Computed values

Q: What does r2SCAN+U give for CsBaCr3F12 (#15)?
A: The F 2p orbital occupancy per atom is 5.7 and the F 2p-band center vs. VBM (occupied states) is -3.69 eV.

Task: estimate the r2SCAN+rVV10 result for LiTlSm2S4 (Cmcm).
Answer: ΔE(VB1–VB2) 0.00 eV

Task: estimate the r2SCAN meta-GGA result for CoPt5As (#123).
Answer: As quadrupolar coupling magnitude 22.4 MHz and As NQR frequency ν_NQR (highest line) 11.2 MHz

Q: What does r2SCAN+U+rVV10 give for FeHfCl6 (#15)?
A: The Weiss constant θ is -2.3 K.

Task: estimate the r2SCAN+U result for Ba3VO5 (#130).
Answer: bulk modulus B 66 GPa

Task: estimate the r2SCAN+rVV10 result for La4GeTe3 (#65).
Answer: first-neighbor distance r(La–Ge) 3.06 angstrom and first-neighbor distance r(La–Te) 3.22 angstrom

Task: estimate the r2SCAN meta-GGA result for Ag3Zn6Ga2 (#12).
Answer: first-neighbor distance r(Zn–Ga) 2.50 angstrom, first-neighbor distance r(Ag–Zn) 2.63 angstrom and Zn–Zn nearest-neighbor distance 2.67 angstrom

Q: What does r2SCAN meta-GGA give for BaPt2Al3 (#12)?
A: The Ba 5p orbital occupancy per atom is 6.0, the occupied Ba 5p band centre relative to E_F is -13.37 eV, the Pt 5d orbital occupancy per atom is 9.1, the occupied Pt 5d band centre relative to E_F is -3.85 eV, the Al 3p orbital occupancy per atom is 2.3 and the occupied Al 3p band centre relative to E_F is -3.61 eV.